CsRbPtC2 (P3m1), (11-20)-oriented surface, 5.5 Å film | HSE | mean nearest-neighbor separation: 2.107 Å | z_max − z_min of the slab's atomic positions: 3.795 Å | minimum interatomic distance: 1.260 Å
CaNiSi2 (Cmcm), (001)-oriented surface, 3.9 Å film | r²SCAN | mean nearest-neighbor separation: 2.435 Å | z_max − z_min of the slab's atomic positions: 2.222 Å | minimum interatomic distance: 2.233 Å
Pd2AuBi4 (R-3m), (10-11)-oriented surface, 7.8 Å film | r²SCAN | mean nearest-neighbor separation: 2.834 Å | z_max − z_min of the slab's atomic positions: 6.426 Å | minimum interatomic distance: 2.772 Å
Lu2Cu2In (P4/mbm), (100)-oriented surface, 10.9 Å film | r²SCAN | mean nearest-neighbor separation: 2.669 Å | z_max − z_min of the slab's atomic positions: 9.462 Å | minimum interatomic distance: 2.459 Å
CoRhAs2 (P21/m), (010)-oriented surface, 3.5 Å film | r²SCAN | mean nearest-neighbor separation: 2.339 Å | z_max − z_min of the slab's atomic positions: 2.466 Å | minimum interatomic distance: 2.308 Å
IrCuB (Fdd2), (100)-oriented surface, 8.6 Å film | r²SCAN | mean nearest-neighbor separation: 2.076 Å | z_max − z_min of the slab's atomic positions: 7.232 Å | minimum interatomic distance: 1.979 Å
In2AlSb3 (Pmmn), (100)-oriented surface, 5.0 Å film | GGA-PBEsol | mean nearest-neighbor separation: 2.909 Å | z_max − z_min of the slab's atomic positions: 3.971 Å | minimum interatomic distance: 2.860 Å
TlCu3S2 (C2/m), (100)-oriented surface, 13.3 Å film | r²SCAN | mean nearest-neighbor separation: 2.427 Å | z_max − z_min of the slab's atomic positions: 11.80 Å | minimum interatomic distance: 2.190 Å
ordered AlP0.6Sb0.4 (Imm2), (100)-oriented surface, 8.1 Å film | HSE | mean nearest-neighbor separation: 2.401 Å | z_max − z_min of the slab's atomic positions: 7.125 Å | minimum interatomic distance: 2.318 Å
ordered InP0.6As0.4 (R-3m), (11-20)-oriented surface, 3.9 Å film | r²SCAN | mean nearest-neighbor separation: 2.545 Å | z_max − z_min of the slab's atomic positions: 2.447 Å | minimum interatomic distance: 2.515 Å
YNiO3 (Pnma), (001)-oriented surface, 10.3 Å film | r²SCAN | mean nearest-neighbor separation: 1.967 Å | z_max − z_min of the slab's atomic positions: 9.410 Å | minimum interatomic distance: 1.848 Å
YbHgSn (P63mc), (11-20)-oriented surface, 9.6 Å film | GGA-PBEsol | mean nearest-neighbor separation: 2.977 Å | z_max − z_min of the slab's atomic positions: 7.723 Å | minimum interatomic distance: 2.794 Å
WMo2SnS8 (Pm), ultrathin sheet, 1 layer | r²SCAN+D3(BJ) | mean nearest-neighbor separation: 2.425 Å | thickness d from the bottommost to the topmost atom: 3.142 Å | length of lattice vector a: 3.258 Å | unit cell dimension b: 11.60 Å
FeNi5 (Cmmm), (010)-oriented surface, 10.4 Å film | GGA-PBEsol | mean nearest-neighbor separation: 2.413 Å | z_max − z_min of the slab's atomic positions: 8.536 Å | minimum interatomic distance: 2.390 Å
In3Al2N2P3 (R3m), (11-20)-oriented surface, 3.8 Å film | r²SCAN | mean nearest-neighbor separation: 2.137 Å | z_max − z_min of the slab's atomic positions: 2.996 Å | minimum interatomic distance: 1.778 Å
Ca2Mn2P2N (C2/m), (010) surface, 3.7 Å film | GGA-PBEsol | mean nearest-neighbor separation: 2.037 Å | z_max − z_min of the slab's atomic positions: 1.941 Å | minimum interatomic distance: 1.709 Å